DFT results

Ti5B6 (Cmmm) by DFT-r2SCAN -> product of λ and the phonons' mean square energy in r2SCAN, with any correction for spin-orbit coupling 578 meV², logarithmic mean energy of the phonons that couple in r2SCAN, with any correction for spin-orbit coupling 41.7 meV
As4 Ba3 Li4 (Immm, #71) by DFT-r2SCAN -> shear modulus 27 GPa, Young's modulus 66 GPa
Bi3 La2 Sn3 (Pmmm, #47), (001)-oriented surface by r²SCAN+rVV10 -> work function 4.26 eV
Ba1 Ce1 N2 (P63/mmc, #194) by DFT-HSE06 -> calculated least direct gap 1.70 eV, calculated band gap with spin-orbit coupling 1.49 eV
BiSc3S6 (P21/m) by DFT-HSE06 -> energy of formation -1.65 eV per atom
Sr2Zn2Al (Immm) by DFT-r2SCAN -> energy of formation -0.26 eV per atom
B4 Gd1 Mo1 (Pbam, #55) by DFT-r2SCAN (remark: the magnetic order is undecided) -> largest atomic moment 6.96 μB, magnetisation 0.00 T, lead of parallel spins over the best other order 0.0 meV per magnetic atom
Al1 N3 Sr3 (P63/m, #176), (0001)-oriented surface by DFT-r2SCAN -> surface energy 0.61 J/m²
ZnGaPS (R3m), temperature: 300, mass of: S, mass: 19.0 by Boltzmann equation in r²SCAN, with S's mass set to 19 -> mean lattice thermal conductivity at 300 K by the Boltzmann equation in r2SCAN, with one element's mass changed 33.54 W/(m K), lattice thermal conductivity in its best direction at 300 K by the Boltzmann equation in r2SCAN, with one element's mass changed 34.10 W/(m K), lattice thermal conductivity in its worst direction at 300 K by the Boltzmann equation in r2SCAN, with one element's mass changed 32.41 W/(m K), ratio of the best direction's lattice thermal conductivity to the worst's at 300 K by the Boltzmann equation in r2SCAN, with one element's mass changed 1.05, mean lattice thermal conductivity with one isotope of each element at 300 K by the Boltzmann equation in r2SCAN, with one element's mass changed 36.32 W/(m K), mean width of the phonons, as a share of their frequency, at 300 K by the Boltzmann equation in r2SCAN, with one element's mass changed 0.60 %
La10 O3 Si8 (P6/mmm, #191) by DFT-r2SCAN -> ratio of the second-greatest to the greatest of the three principal plasma energies 0.75, share of sunlight that a flat surface absorbs 54 %, transmittance of daylight through a film 200 nm thick 0.00 %, plasmonic quality −ε1/ε2 at 555 nm 0.00, reflectance at 555 nm 44 %, contrast of the reflectance between polarisations at 555 nm 8 points
P2 Pb2 S6 (P21/c, #14), (010)-oriented surface by r²SCAN+rVV10 -> surface energy 0.34 J/m²
ordered Cd0.25Zn0.75O (P-43m, #215) by DFT-r2SCAN -> energy of formation -1.49 eV per atom
In4 Mn1 Ni2 (P4/mmm, #123) by DFT-r2SCAN -> net moment 0.00 μB per atom
Co1 In8 Sc2 (P4/mmm, #123), (112)-oriented surface, non-spin-polarized by DFT-r2SCAN -> work function 4.10 eV
ordered Na0.5Li0.5AsS2 (P1, #1) by r²SCAN+rVV10 -> density 3.02 g/cm³, energy above competing phases 6 meV/atom, cohesive energy 3.36 eV/atom
K4 O7 P2 (P63/mmc, #194) by DFT-r2SCAN -> net moment 0.00 μB per atom